First-principles data

Crystal	System	Theory	Remark	G(top) − G(bottom) at 25 °C for the two points that set the ωB97M-V barrier [kJ mol⁻¹]
aqueous-phase scission of the silicon–germanium bond in Si(GeH₃)(OH)₂-GeH₃ (a molecular model for SiGe) by H₃PO₄	associative pathway, 3 additional explicit waters, etchant concentration 1 mol/L	B3LYP-D4/C-PCM	this method missed its lab check; ωB97M-V's barriers for Ge and SiGe are far above those from measured etch rates	77.8
oxidation of the Si-Si bond in the silicon cluster model Si(SiH₃)(OH)₂-SiH₃ by aqueous H₂O₂/NH₃	+3 explicit H2O, [preassociated etchant] = 1 M, stepwise oxidation	B3LYP-D4/C-PCM	this method missed its lab check	53.6
aqueous reaction of HF with Si(NHSiH₃)₂(OH)–NHSiH₃ (a molecular model of silicon nitride) to cleave the Si–N linkage	associative pathway, 3 additional explicit waters, etchant concentration 1 mol/L	B3LYP-D4/C-PCM	this method missed its lab check; ωB97M-V's Si-N barriers are far below those from measured etch rates	55.9
aqueous cleavage of the Si-O bond of Si(OSi(OH)3)F2-OSi(OH)3 (a cluster model of SiO2) by H3PO4	associative pathway, 3 additional explicit waters, etchant concentration 1 mol/L	B3LYP-D4/C-PCM	this method missed its lab check	38.9
reaction in water in which HF, acting with acetic acid, cleaves the Si–O bond of a Si(OH)₂F-OSi(OH)₃ cluster used to model SiO₂	3 more waters included explicitly, 1 mol dm⁻³ etchant with its components already associated, proceeds associatively	B3LYP-D4/C-PCM	this method missed its lab check	32.8
aqueous cleavage of the Si-Si bond of Si(OH)3-SiH2CH3 (a cluster model of carbon-doped silicon) by OH⁻	associative pathway, 3 additional explicit waters, etchant concentration 1 mol/L	B3LYP-D4/C-PCM	this method missed its lab check; B3LYP-D4 and ωB97M-V disagree, so the saddle may be misplaced	78.6
Ge–Ge scission by F⁻ in aqueous media (germanium modeled as the GeH(OH)₂–GeH₃ cluster)	associative pathway, 3 additional explicit waters, etchant concentration 1 mol/L	B3LYP-D4/C-PCM	this method missed its lab check; ωB97M-V's barriers for Ge and SiGe are far above those from measured etch rates	135.4
hydrolysis of the Si–C bond in Si(OH)₃-CH(SiH₃)₂ (a cluster model of SiC or SiCO) by water in aqueous solution	3 additional explicit water molecules, pure water, associative mechanism	B3LYP-D4/C-PCM	this method missed its lab check	165.5
the aqueous cleavage of the Hf-O bond of Hf(OH)3-OTi(OH)3 (a cluster model of doped or mixed HfO2) by HF with H3O⁺	3 further explicit waters, etchant at 1 mol/L, its parts already together, a path on which the metal first binds the new group	B3LYP-D4/C-PCM	this method missed its lab check; rough, as its top isn't a saddle; the metal has fewer neighbors than in many solids, so may react far more easily than its film; the metal may hold too few waters; ωB97M-V's barriers on metals are below measured ones; forms with a further bridge, which can be much lower, were left out	58.9
silicon nitride wet-etch step in which water, aided by NH₃, cleaves the Si-N bond of the model cluster SiF₃-NHSiH₃ in aqueous solution	associative pathway, 3 additional explicit waters, etchant concentration 1 mol/L	B3LYP-D4/C-PCM	this method missed its lab check; ωB97M-V's Si-N barriers are far below those from measured etch rates	29.3
Si-C cleavage by HF(aq) in Si(OH)₃-CH(SiH₃)₂ (cluster model for SiC or SiCO)	associative pathway, 3 additional explicit waters, etchant concentration 1 mol/L	B3LYP-D4/C-PCM	this method missed its lab check	149.7
H₃O⁺-assisted Si–N bond scission by HF in water at a corner Si(OH)-NH unit of the silicon nitride cage cluster Si₄(NH)₆ with its remaining corners capped by H	microsolvated by 3 additional H2O, c(preassociated etchant) = 1 mol/L, direct path without an adduct	B3LYP-D4/C-PCM	this method missed its lab check; ωB97M-V's Si-N barriers are far below those from measured etch rates	20.7
Si(OSiH₃)₃-H + H₃PO₄(aq) (Si–H cleavage, Si native oxide cluster model)	associative pathway, 3 additional explicit waters, etchant concentration 1 mol/L	B3LYP-D4/C-PCM	this method missed its lab check	112.1
H₃PO₄-facilitated water attack on cluster-modeled SiO₂ (Si(OSiH₃)(OH)F-OSiH₃) with Si-O bond rupture in an aqueous medium	associative pathway, 3 additional explicit waters, etchant concentration 1 mol/L	B3LYP-D4/C-PCM	this method missed its lab check	59.0
aqueous-phase silicon–germanium bond oxidation of Si(OSiH₃)(GeH₃)₂-GeH₃ (a model cluster for SiGe covered by its native oxide) with H₂O₂ as the oxidant	3 more waters included explicitly, 1 mol dm⁻³ etchant, oxidation proceeds stepwise	B3LYP-D4/C-PCM	this method missed its lab check; ωB97M-V's barriers for Ge and SiGe are far above those from measured etch rates	98.4
aqueous-phase scission of the silicon–germanium bond in Si(GeH₃)₂(OH)-GeH₃ (a molecular model for SiGe) by HF	associative pathway, 3 additional explicit waters, etchant concentration 1 mol/L	B3LYP-D4/C-PCM	this method missed its lab check; ωB97M-V's barriers for Ge and SiGe are far above those from measured etch rates	87.3
the aqueous cleavage of the Si-N bond of SiF3-NHSiH3 (a cluster model of silicon nitride) by HF2⁻ with NH4⁺	3 further explicit waters, etchant at 1 mol/L, its parts already together, associative path	B3LYP-D4/C-PCM	this method missed its lab check; rough, as its top isn't a saddle; ωB97M-V's Si-N barriers are far below those from measured etch rates	40.3
the aqueous cleavage of the Ge-O bond of GeH2(SiH3)-OH (a cluster model of SiGe) by HF with H3O⁺	3 further explicit waters, etchant at 1 mol/L, its parts already together, associative path	B3LYP-D4/C-PCM	this method missed its lab check; rough, as its top isn't a saddle	25.1
aqueous cleavage of the Si-Si bond of Si(OH)-Si at a corner of a ten-atom cage cut from silicon and capped with H, as on a (111) face (a cluster model of silicon) by HF	associative pathway, 3 additional explicit waters, etchant concentration 1 mol/L	B3LYP-D4/C-PCM	this method missed its lab check; rough, as its top isn't a saddle	104.3
Si–N bond-breaking reaction between H₂PO₄⁻ and a cluster mimicking silicon nitride (Si(NH₂)₃-N(SiH₃)₂) under aqueous conditions	associative pathway, 3 additional explicit waters, etchant concentration 1 mol/L	B3LYP-D4/C-PCM	this method missed its lab check; probably overstates the barrier, as another protonated group would leave first; ωB97M-V's Si-N barriers are far below those from measured etch rates	59.2
HF₂⁻-induced Si–O bond scission in Si(CH₃)₃–OSiH₃ (low-k OSG cluster model) in aqueous solution	associative pathway, 3 additional explicit waters, etchant concentration 1 mol/L	B3LYP-D4/C-PCM	this method missed its lab check	97.0
aqueous-phase Si-O bond scission by H₃PO₄ in the SiGe oxide model cluster Si(OH)₃-OGe(OH)₃	associative pathway, 3 additional explicit waters, etchant concentration 1 mol/L	B3LYP-D4/C-PCM	this method missed its lab check	49.3
the aqueous cleavage of the In-O bond of In(OH)2(H2O)-OSn(OH)3 (a cluster model of an oxide of In, Ga, Zn or Sn, such as IGZO or ITO) by oxalic acid	3 further explicit waters, etchant at 1 mol/L, a path on which the metal first binds the new group	B3LYP-D4/C-PCM	this method missed its lab check; the metal has fewer neighbors than in many solids, so may react far more easily than its film; the metal may hold too few waters; ωB97M-V's barriers on metals are below measured ones; forms with a further bridge, which can be much lower, were left out	53.3
the aqueous cleavage of the Ge-H bond of GeH3-H by water	3 further explicit waters, in pure water, direct path with no adduct	B3LYP-D4/C-PCM	this method missed its lab check; ωB97M-V's barriers for Ge and SiGe are far above those from measured etch rates	188.7